| crystal | space group | case | method | remark | result |
|---|---|---|---|---|---|
| Y-Au-Zn compound YAuZn$_{4}$ | #216 | - | MACE-MPA-0 (machine-learned potential) | - | minimum optical phonon frequency ω$_{min}$ at the Γ point (imaginary modes negative) -34.03 cm⁻¹ |
| Cr-Pd compound CrPd$_{3}$ | #139 | biaxial ε$_{∥}$ = -1.6%, (001) plane | rMS-RPBEl | doubtful | E$_{strained}$ − E$_{unstrained}$ 4.118 meV/atom; mean biaxial stress (tension positive) -2.927 GPa |
| Sc-Nb-Mo compound Sc$_{2}$NbMo$_{3}$ | #166 | - | HSE06 | - | minimum optical phonon frequency ω$_{min}$ at the Γ point (imaginary modes negative) 138.3 cm⁻¹ |
| CsTaCl6 | F-43m | - | LDA | - | volume 28 Å3/atom |